Computed values

WSSe (Se-W-S upward) sliding atop WSSe (S-W-Se upward) from AbA BcB to AbA CaC stacking, +2% equibiaxial strain, bottom-up stacking notation, uppercase anions by optB86b-vdW (remark: not checked against measurements; sensitive to the choice of valence shells) => energy per unit length of a shear soliton (FK model) 0.885 eV/nm, formation energy of a tensile domain wall within the FK model 1.398 eV/nm, Frenkel–Kontorova width of a tensile-type domain wall 6.42 nm
bilayer of BiTeI (I-Bi-Te from the bottom) on BiTeI (Te-Bi-I from the bottom) sliding from AbC AcB to AbC BaC stacking, site letters run upward through the stack, cations lowercase and anions uppercase by rev-vdW-DF2 (remark: not checked against measurements; sensitive to the choice of valence shells) => energy per unit length of a shear soliton (FK model) 0.444 eV/nm, formation energy of a tensile domain wall within the FK model 0.740 eV/nm, Frenkel–Kontorova width of a tensile-type domain wall 5.09 nm
bilayer of ZrSSe (Se-Zr-S from the bottom) on ZrSSe (S-Zr-Se from the bottom) sliding from AbC AcB to AbC BaC stacking, site letters run upward through the stack, cations lowercase and anions uppercase by r2SCAN+rVV10 (remark: not checked against measurements) => energy per unit length of a shear soliton (FK model) 0.662 eV/nm, formation energy of a tensile domain wall within the FK model 1.046 eV/nm, Frenkel–Kontorova width of a tensile-type domain wall 7.16 nm
parallel bilayer WSi$_{2}$N$_{4}$ sliding AbBcBbA BcCaCcB → AbBcBbA CaAbAaC (sites lettered from the bottom, anions in capitals), -2% equibiaxial strain, bottom-up stacking notation, uppercase anions by optB86b-vdW (remark: not checked against measurements) => energy per unit length of a shear soliton (FK model) 1.507 eV/nm, formation energy of a tensile domain wall within the FK model 2.566 eV/nm, Frenkel–Kontorova width of a tensile-type domain wall 13.68 nm
a bilayer of MoSSe (S-Mo-Se from the bottom) on MoSSe (Se-Mo-S from the bottom) sliding from AbA BcB to AbA CaC stacking, at -4% biaxial strain, sites lettered from the bottom, anions in capitals by DFT (LDA) (remark: not checked against measurements) => energy per unit length of a shear soliton (FK model) 1.202 eV/nm, formation energy of a tensile domain wall within the FK model 1.899 eV/nm, Frenkel–Kontorova width of a tensile-type domain wall 6.33 nm
bilayer of α-In$_{2}$Se$_{3}$-type In$_{2}$S$_{3}$ (fourfold side down) on α-In$_{2}$Se$_{3}$-type In$_{2}$S$_{3}$ (fourfold side up) sliding from AcBbA BcCaB to AcBbA CaAbC stacking, +4% equibiaxial strain, bottom-up stacking notation, uppercase anions by rev-vdW-DF2 (remark: not checked against measurements) => energy per unit length of a shear soliton (FK model) 0.720 eV/nm, formation energy of a tensile domain wall within the FK model 1.272 eV/nm, Frenkel–Kontorova width of a tensile-type domain wall 5.04 nm